Computed values

Pd3Ga (P63/mmc), on the lattice of Pd3Al | DFT (PBEsol) | calculated band gap 0.00 eV
Sr$_6$SSe$_3$Te$_2$ (#12) | r2SCAN meta-GGA | hole mass (harmonic mean over directions) 0.465 m_e
Au$_3$Cu (#44) | HSE06 hybrid DFT (remark: doubtful: it includes the strain energy of another functional's geometry) | energy relative to the Pmmn structure 28.40 meV/atom
URh2Ge2 (I4/mmm), +1.6% uniaxial strain along [100] | HSE12s | net magnetic moment 0.00 μB per atom
AgAuGa$_2$Se$_4$ (#42) | HSE06 hybrid DFT | calculated band gap 0.48 eV
FeCo$_3$Ni$_4$ (#71) | r2SCAN meta-GGA | density of states within about 0.2 eV of the Fermi level 0.788 states/eV per atom | spin polarisation near the Fermi level -65.60 % | largest spin moment on one atom 2.943 μB
MnFeSn (#62) | DFT (PBEsol) | formation energy 0.14 eV per atom
MnRhNiAl (#47) | r2SCAN meta-GGA | density of states within about 0.2 eV of the Fermi level 0.321 states/eV per atom | mean Fermi velocity 5.023 10⁵ m/s | spin polarisation near the Fermi level 38.32 % | largest spin moment on one atom 3.849 μB | orbital moment of the most magnetic element 0.009 μB
NbCu2CoAl2 (Pmma), +1% uniaxial strain along [010] | HSE06 hybrid DFT | calculated band gap 0.00 eV
ordered Pd$_3$Te$_{0.5}$Se$_{3.5}$ (#8) | r2SCAN meta-GGA | density of states within about 0.4 eV of the Fermi level 0.390 states/eV per atom
PdPt$_2$NiGe$_2$ (#156), +3% strain applied along the [1$\bar{1}$00] axis | r2SCAN meta-GGA | lattice constant a 4.085 Å | lattice constant c 6.440 Å | density 12.79 g/cm³ | mean distance to the nearest neighbour 2.449 Å | shortest distance from Pt to its first shell of neighbours 2.473 Å | longest distance from Pt to its first shell of neighbours 3.059 Å
CdZn4SSe4 (I-4m2) | PET-OMat-S (machine-learned potential) | elastic constant C44 33.25 GPa | Poisson's ratio (Hill average) 0.304 | longitudinal speed of sound in a polycrystal 4.203 km/s | transverse speed of sound in a polycrystal 2.229 km/s | elastic Debye temperature 256.9 K
BaMgAg$_2$As$_2$O$_8$ (#147) | N12 | volume 13.4 Å³ per atom
Sn6In6P2N (C2/m) | PET-OMat-S (machine-learned potential) (remark: without LO-TO splitting) | highest zone-center phonon frequency 240 cm⁻¹
YGaBr$_6$ (#225) | DFT-LDA | calculated band gap 0.91 eV
In$_2$STe$_2$ (#44) | HSE06 hybrid DFT | volume 34.3 Å³ per atom
Mg$_3$Hg$_3$Se$_5$Te (#156) | PET-OMat-S+D3(BJ) (machine-learned potential) | formation energy -0.64 eV per atom
MgAt$_2$ (#122) | PET-MAD-S 1.6 (machine-learned potential) (remark: doubtful: it relaxed to a cell whose proportions differ from the given one's by over 8%) | shear modulus (Hill average) 4.72 GPa | Young's modulus (Hill average) 12.16 GPa | elastic constant C11 12.94 GPa | elastic constant C12 6.15 GPa | elastic constant C13 8.60 GPa | elastic constant C33 14.39 GPa
CoCuBi (#216) | DFT (PBEsol) | density of states within about 0.2 eV of the Fermi level 0.906 states/eV per atom | mean Fermi velocity 4.309 10⁵ m/s | spin polarisation near the Fermi level -24.47 % | largest spin moment on one atom 0.760 μB
L12 Cu$_3$Al | MACE-MPA-0 (machine-learned potential) | shear modulus (Hill average) 46.60 GPa | Young's modulus (Hill average) 125.2 GPa | elastic constant C11 156.3 GPa | elastic constant C12 121.3 GPa | elastic constant C44 87.58 GPa | Poisson's ratio (Hill average) 0.343 [measured: Cu3Al (bcc, Im-3m): Young's modulus = 81.4 GPa (polycrystal, 873 K)]
BaSrNH (#8), (010) biaxial strain, ε = -1% | r2SCAN meta-GGA | calculated band gap 2.16 eV
B$_4$P$_2$AsSb (#156) | DFT (PBEsol) | volume 13.6 Å³ per atom
ScAlSi$_2$ (#164), in the LaAlSi$_2$ lattice | r²SCAN-L | calculated band gap 0.00 eV
Hg5SSeTe3 (R3m), +0.8% biaxial strain in the (0001) plane | DFT (PBEsol) | volume 31.9 Å³ per atom
V$_3$B$_4$ (#71) | HSE06 hybrid DFT | calculated band gap 0.00 eV
FeB-type TiSi (#62) | HSE12s | calculated band gap 0.00 eV [measured: band gap = 0 eV (metallic, no gap)]
C$_6$Cl$_2$N$_2$S$_4$ (#14), +2.4% (001) biaxial strain, out-of-plane dimension fixed | r²SCAN+D4 (remark: doubtful) | hole mass (harmonic mean over directions) 3.653 m_e
MgNbPt$_2$ (#123) | SCAN+rVV10 | density of states within about 0.2 eV of the Fermi level 0.325 states/eV per atom
TiBr$_2$I$_2$ (#65) | r²SCAN+D3(BJ) | hole mass (harmonic mean over directions) 1.243 m_e
KCuZnO$_2$ (#12) | MACE-MPA-0 (machine-learned potential) | shear modulus (Hill average) 15.87 GPa | Young's modulus (Hill average) 42.98 GPa | Poisson's ratio (Hill average) 0.354 | longitudinal speed of sound in a polycrystal 4.164 km/s | transverse speed of sound in a polycrystal 1.979 km/s | elastic Debye temperature 260.9 K
ZrFeRh$_4$ (#216) | GAM | net magnetic moment 0.77 μB per atom
GaVO$_4$ (#63) | MACE-MPA-0 (machine-learned potential) | lowest optical phonon at the zone centre (negative if imaginary) 135.0 cm⁻¹